Simulation summary

- palladium nickel oxide PdNiO$_2$ in #166, +0.5% biaxial strain in the (0001) plane: r2SCAN meta-GGA lattice strain perpendicular to the (0001) planes -0.271 %
- BaSrF2 in R-3m, -1.5% biaxial strain in the (0001) plane: r2SCAN meta-GGA lattice strain perpendicular to the (0001) planes 1.112 %
- strontium zinc oxide in #166, +1.2% biaxial strain in the (0001) plane: HSE06 hybrid DFT lattice strain perpendicular to the (0001) planes -0.571 %
- rubidium silver rhodium hydride Rb$_2$AgRhH$_6$ in #164, -3% biaxial strain in the (0001) plane: r2SCAN meta-GGA lattice strain perpendicular to the (0001) planes 0.068 %
- Ga$_3$P$_2$As in #156, +3% biaxial strain in the (0001) plane: r2SCAN meta-GGA lattice strain perpendicular to the (0001) planes -1.167 %
- LaNi3Cu2 in P6/mmm, -2.4% biaxial strain in the (0001) plane: r2SCAN meta-GGA lattice strain perpendicular to the (0001) planes 1.667 %
- calcium oxide in #194, -0.75% biaxial strain in the (0001) plane: r2SCAN meta-GGA lattice strain perpendicular to the (0001) planes 0.150 %
- Ba3P2O2Se6 in P-3m1, -1.5% biaxial strain in the (0001) plane: r2SCAN meta-GGA lattice strain perpendicular to the (0001) planes 0.751 %
- intermetallic La$_3$FeBi in #160, -1% biaxial strain in the (0001) plane: r2SCAN meta-GGA lattice strain perpendicular to the (0001) planes 0.620 %
- PtHfSe$_3$Te in #156, +1.5% biaxial strain in the (0001) plane: r2SCAN+D3(BJ) lattice strain perpendicular to the (0001) planes -1.385 %
- ZrSiC$_2$ in #186, -0.75% biaxial strain in the (0001) plane: HSE06 hybrid DFT lattice strain perpendicular to the (0001) planes 0.382 %
- In2ZrF6 in P-3m1, -1.2% biaxial strain in the (0001) plane: r2SCAN+rVV10 lattice strain perpendicular to the (0001) planes 1.137 %
- EuGe2-type barium disilicide, +0.75% biaxial strain in the (0001) plane: r2SCAN meta-GGA lattice strain perpendicular to the (0001) planes -0.492 %
- Al$_2$ZrSr$_2$BaO$_9$ in #164, +0.5% biaxial strain in the (0001) plane: r2SCAN meta-GGA lattice strain perpendicular to the (0001) planes -0.353 %
- intermetallic HfCu$_2$ in #191, +1.5% biaxial strain in the (0001) plane: r2SCAN meta-GGA lattice strain perpendicular to the (0001) planes -1.588 %
- NiAs-type palladium monotelluride, +1% biaxial strain in the (0001) plane: r2SCAN meta-GGA lattice strain perpendicular to the (0001) planes -1.008 %
- ZrTi$_2$S$_4$Se$_2$ in #156, -0.5% biaxial strain in the (0001) plane: r2SCAN+D3(BJ) lattice strain perpendicular to the (0001) planes 0.240 %
- ordered Mg$_{0.5}$Zn$_{0.5}$Se in #160, -1.2% biaxial strain in the (0001) plane: r2SCAN meta-GGA lattice strain perpendicular to the (0001) planes 0.836 %
- Mo$_2$Si$_3$C$_5$ in #160, +2% biaxial strain in the (0001) plane: r2SCAN meta-GGA lattice strain perpendicular to the (0001) planes -1.089 %
- potassium sodium copper selenide KNaCu$_2$Se$_2$ in #164, -2% biaxial strain in the (0001) plane: HSE06 hybrid DFT lattice strain perpendicular to the (0001) planes 1.380 %
- ordered SnS$_{1.5}$Te$_{0.5}$ in #164, +0.5% biaxial strain in the (0001) plane: r2SCAN+D3(BJ) lattice strain perpendicular to the (0001) planes -0.469 %
- B$_2$NP in #160, +1.5% biaxial strain in the (0001) plane: r2SCAN meta-GGA lattice strain perpendicular to the (0001) planes -0.333 %
- HgCdSeTe in #160, +2% biaxial strain in the (0001) plane: r2SCAN meta-GGA lattice strain perpendicular to the (0001) planes -1.668 %
- ZrSe2 in R-3m, +1.5% biaxial strain in the (0001) plane: HSE06+D3 lattice strain perpendicular to the (0001) planes -0.748 %
- SnGeSiO$_6$ in #149, -4.5% biaxial strain in the (0001) plane: r2SCAN meta-GGA lattice strain perpendicular to the (0001) planes 3.733 %
- niobium aluminum carbide Nb$_2$AlC in #166, -1.5% biaxial strain in the (0001) plane: r2SCAN meta-GGA lattice strain perpendicular to the (0001) planes 1.235 %
- SiP in P-3m1, -1% biaxial strain in the (0001) plane: r2SCAN+D3(BJ) lattice strain perpendicular to the (0001) planes 0.849 %
- calcium rhodium arsenide Ca$_2$Rh$_3$As in #166, -1% biaxial strain in the (0001) plane: r2SCAN meta-GGA lattice strain perpendicular to the (0001) planes 0.782 %
- Sc2CF2 in R-3m, +0.75% biaxial strain in the (0001) plane: HSE06+D3 lattice strain perpendicular to the (0001) planes -0.400 %
- CdKSbCl$_6$ in #149, -2% biaxial strain in the (0001) plane: r2SCAN meta-GGA lattice strain perpendicular to the (0001) planes 3.401 %
- ordered Sc$_{0.5}$Al$_{0.5}$N in #156, -0.8% biaxial strain in the (0001) plane: r2SCAN meta-GGA lattice strain perpendicular to the (0001) planes 0.832 %
- MoZrSe$_3$Te in #156, +1% biaxial strain in the (0001) plane: r2SCAN+rVV10 lattice strain perpendicular to the (0001) planes -0.593 %